Computed values

A (110)-oriented surface of ScBiSe [P4/nmm, no. 129] (slab thickness = 5.4 Å) was studied in DFT (r2SCAN), where its average distance from each atom to its closest neighbor equals 2.770 Å, its slab thickness between the outermost nuclei equals 3.078 Å and its shortest nearest-neighbor distance equals 2.637 Å.

A (100)-oriented surface of platinum monoboride (PtB) [I4/mmm, no. 139] (slab thickness = 7.6 Å) was studied in DFT (r2SCAN), where its average distance from each atom to its closest neighbor equals 1.901 Å, its slab thickness between the outermost nuclei equals 5.637 Å and its shortest nearest-neighbor distance equals 1.674 Å.

Within DFT (PBEsol), a film, in (100) orientation, of BeZn2Te3 (around 8 Å thick, {110} surface in the parent cubic setting, substitutional O on the outermost Te sites) is found to have an average distance from each atom to its closest neighbor of 1.875 Å, a thickness d from the bottommost to the topmost atom of 5.445 Å and a nearest-neighbour separation between a substitutional atom and the host film of 1.451 Å.

Within hybrid DFT (HSE06), a (001)-oriented surface of RbZnI3 [C2/m, no. 12] (slab thickness = 17.5 Å) is found to have an average distance from each atom to its closest neighbor of 2.836 Å, a slab thickness between the outermost nuclei of 14.96 Å and a shortest nearest-neighbor distance of 2.563 Å.

Within DFT (r2SCAN), a (100)-oriented surface of ZrNi2Si2 [I4/mmm, no. 139] (slab thickness = 9.3 Å) is found to have an average distance from each atom to its closest neighbor of 2.342 Å, a slab thickness between the outermost nuclei of 7.862 Å and a shortest nearest-neighbor distance of 2.201 Å.

A (11-20)-oriented surface of MgPbSe2 [R3m, no. 160] (slab thickness = 6.0 Å) was studied in hybrid DFT (HSE06), where its average distance from each atom to its closest neighbor equals 2.659 Å, its slab thickness between the outermost nuclei equals 4.739 Å and its shortest nearest-neighbor distance equals 2.570 Å.

A (0001)-oriented surface of FeCo4 [P-3m1, no. 164] (slab thickness = 20.2 Å) was studied in DFT (PBEsol), where its average distance from each atom to its closest neighbor equals 2.423 Å, its slab thickness between the outermost nuclei equals 18.04 Å and its shortest nearest-neighbor distance equals 2.391 Å.

A (11-20)-oriented surface of Au3AgZn4 [R-3m, no. 166] (slab thickness = 6.6 Å) was studied in DFT (r2SCAN), where its average distance from each atom to its closest neighbor equals 2.664 Å, its slab thickness between the outermost nuclei equals 4.802 Å and its shortest nearest-neighbor distance equals 2.630 Å.

A film, in (001) orientation, of MoCo2 (film thickness ca. 8 Å, {0001} surface in the underlying hexagonal setting, Ni substitution at the outermost Co positions) was studied in DFT (PBEsol), where its average distance from each atom to its closest neighbor equals 2.461 Å, its thickness d from the bottommost to the topmost atom equals 6.171 Å and its nearest-neighbour separation between a substitutional atom and the host film equals 2.484 Å.

Within DFT (PBEsol), a film, in (010) orientation, of Au3In2Sn (thickness t ≈ 8 Å (ordered-cell indices), Sb substitution at the outermost In sites) is found to have an average distance from each atom to its closest neighbor of 2.744 Å, a thickness d from the bottommost to the topmost atom of 6.391 Å and a nearest-neighbour separation between a substitutional atom and the host film of 2.723 Å.

Within DFT (PBEsol), a (001)-oriented surface of CaIn3Bi2 [C2/c, no. 15] (slab thickness = 13.4 Å) is found to have an average distance from each atom to its closest neighbor of 3.097 Å, a slab thickness between the outermost nuclei of 11.66 Å and a shortest nearest-neighbor distance of 2.939 Å.

A (11-20)-oriented surface of AcCuF6 [R-3m, no. 166] (slab thickness = 10.7 Å) was studied in hybrid DFT (HSE06), where its average distance from each atom to its closest neighbor equals 1.979 Å, its slab thickness between the outermost nuclei equals 9.735 Å and its shortest nearest-neighbor distance equals 1.874 Å.

A (100)-oriented surface of CaIrFeGe2 [I-4m2, no. 119] (slab thickness = 6.1 Å) was studied in DFT (PBEsol), where its average distance from each atom to its closest neighbor equals 2.498 Å, its slab thickness between the outermost nuclei equals 4.553 Å and its shortest nearest-neighbor distance equals 2.312 Å.

A film, in (110) orientation, of ordered Zr0.5Ti0.5Pd (thickness t ≈ 13 Å (ordered-cell indices), Pt substitution at the outermost Pd sites) was studied in DFT (PBEsol), where its average distance from each atom to its closest neighbor equals 2.671 Å, its thickness d from the bottommost to the topmost atom equals 11.12 Å and its nearest-neighbour separation between a substitutional atom and the host film equals 2.502 Å.

Within DFT (r2SCAN), a (110)-oriented surface of ZrW4Mo5 [P4/mmm, no. 123] (slab thickness = 4.5 Å) is found to have an average distance from each atom to its closest neighbor of 2.556 Å, a slab thickness between the outermost nuclei of 2.388 Å and a shortest nearest-neighbor distance of 2.485 Å.

A (0001)-oriented surface of Cu3In2 [P-3m1, no. 164] (slab thickness = 21.5 Å) was studied in DFT (r2SCAN), where its average distance from each atom to its closest neighbor equals 2.566 Å, its slab thickness between the outermost nuclei equals 19.69 Å and its shortest nearest-neighbor distance equals 2.542 Å.

A (010)-oriented surface of NbTi5C6 [C2/m, no. 12] (slab thickness = 13.8 Å) was studied in DFT (r2SCAN), where its average distance from each atom to its closest neighbor equals 2.116 Å, its slab thickness between the outermost nuclei equals 12.28 Å and its shortest nearest-neighbor distance equals 2.033 Å.

Within HSE06+D3, a freestanding sheet of Hf2PtSe4Te2 [Cm, no. 8] (layer count 1) is found to have an average distance from each atom to its closest neighbor of 2.606 Å, a thickness d from the bottommost to the topmost atom of 3.464 Å, a unit-cell parameter a of 3.805 Å and a b-axis length of 19.09 Å.

A (100)-oriented surface of CoPdNi2 [I-4m2, no. 119] (slab thickness = 3.6 Å) was studied in DFT (PBEsol), where its average distance from each atom to its closest neighbor equals 2.389 Å, its slab thickness between the outermost nuclei equals 2.303 Å and its shortest nearest-neighbor distance equals 2.341 Å.

Within DFT (PBEsol), a film, in (110) orientation, of PtAuGa2 (thickness t ≈ 9 Å (ordered-cell indices), Zn substitution at the outermost Ga sites) is found to have an average distance from each atom to its closest neighbor of 2.506 Å, a thickness d from the bottommost to the topmost atom of 7.760 Å and a nearest-neighbour separation between a substitutional atom and the host film of 2.488 Å.

Within DFT (r2SCAN), a (010)-oriented surface of LaYO4 [Cm, no. 8] (slab thickness = 5.9 Å) is found to have an average distance from each atom to its closest neighbor of 1.985 Å, a slab thickness between the outermost nuclei of 4.021 Å and a shortest nearest-neighbor distance of 1.483 Å.

Within DFT (PBEsol), a (101)-oriented surface of Cr3B2 [P4/mbm, no. 127] (slab thickness = 6.3 Å) (remark: doubtful) is found to have an average distance from each atom to its closest neighbor of 1.987 Å, a slab thickness between the outermost nuclei of 5.668 Å and a shortest nearest-neighbor distance of 1.736 Å.

A (010)-oriented surface of InAlPAs [Cm, no. 8] (slab thickness = 4.1 Å) was studied in hybrid DFT (HSE06), where its average distance from each atom to its closest neighbor equals 2.380 Å, its slab thickness between the outermost nuclei equals 2.922 Å and its shortest nearest-neighbor distance equals 2.285 Å.

A (10-10)-oriented surface of Mg2RuGa [P63/mmc, no. 194] (slab thickness = 11.2 Å) was studied in DFT (r2SCAN), where its average distance from each atom to its closest neighbor equals 2.574 Å, its slab thickness between the outermost nuclei equals 9.706 Å and its shortest nearest-neighbor distance equals 2.389 Å.